With rev-vdW-DF2, we obtain for surface-bound AlCl2 on aluminum-terminated Al3Ta(110) (remark: this method missed its lab check) a formation energy E$_f$ with respect to solid aluminum and gaseous HCl and H$_2$ of -3.22 eV.
With rev-vdW-DF2, we obtain for Ta(CH$_3$)$_2$(NH$_3$)Cl$_2$(ads) on nitrogen-terminated ε-TaN(10-11) (remark: this method missed its lab check) an E$_{form}$ (ref. Ta(s), CH$_4$(g), HCl(g), NH$_3$(g), H$_2$(g)) of -4.25 eV.
With RPBE//rev-vdW-DF2, we obtain for AlH$_2$ on W(110) (remark: the same calculation in rev-vdW-DF2 missed its lab check; some starts fell apart, so it may be short-lived) a formation energy from bulk Al and gaseous H$_2$ of -1.29 eV.
With optB88-vdW//rev-vdW-DF2, we obtain for CH$_3$C(C)OH on Ir(211) (remark: the same calculation in rev-vdW-DF2 missed its lab check) a formation energy (gas-phase references: CH$_4$, H$_2$O, H$_2$) of 2.15 eV.